Cl substituting for Si at the metastable form of the coincidence interface of Si-terminated NiSi2(111) with N-terminated TiN(111), substituting for Si 1.2 Å from the interface plane, one solute atom per 0.88 nm², matched at 7:12 surface cells, rotated by 10.9°, TiN strained by -2.8% and -2.8% | r2SCAN (remark: not checked against measurements; an idealized interface, with no sites tried inside the TiN; the clean interface may be only metastable; the solute relaxes over 1 Å off that site) | impurity segregation energy with respect to a substitutional lattice site in bulk NiSi₂ (negative if bound): -1.27 eV